{"formula": "Ag2CdS3SiTe", "sg": "Cm, monoclinic", "xc": "HSE06", "shortest Te–X distance (X in the first shell) [Å]": 2.512, "distance from tellurium to the furthest atom in its first coordination sphere [Å]": 2.800}